Within DFT-PBEsol, Ba3Ti2O7 (Imm2) (biaxially strained by -2% in the (010) plane) is found to have a mean atomic volume of 13.7 Å³/atom. CoNi2Sn8 (P-1) was studied in DFT (LDA), where its mean atomic volume equals 20.7 Å³/atom.